Computed values

crystal; space group; method; remark; result
CaMgAg₄Se₈ (calcium magnesium silver selenide); I4̄, tetragonal; WC; doubtful: it includes the strain energy of another functional's geometry; enthalpy of mixing ΔH_mix from the I41/a end members CaAg₂Se₄ and MgAg₂Se₄ 0.747 meV/atom
Sr3CaCu2; P4/mmm; DFT (r2SCAN); -; "N(E) within ~0.2 eV of E_F 0.942 states/eV per atom; isotropically averaged Drude plasma energy 3.877 eV; ab-plane unscreened plasma frequency 3.806 eV; Drude plasma frequency for light polarized along c 4.016 eV; (ρλ)_avg over directions 16.25 10⁻¹⁶ Ω m²; in-plane ρ_0 × λ (⊥ c) 15.61 10⁻¹⁶ Ω m²"